Calculated properties

An added Al atom (bonded to 3 O at 1.90 to 2.03 Å and 1 Al at 2.69 Å; 1.3 Å into the monoclinic HfO2 from the interface) at an O vacancy with 2 Al in place of 2 Hf beside it (charge -2; 1.3 Å into the monoclinic HfO2 from the interface) in a stack of interface model of monoclinic HfO₂(001) on a-SiO₂ was studied in DFT-HSE06 (remark: one small model of the interface; includes a wider rearrangement of the stack), where its ground-state IAO charge of Al equals 0.74 e.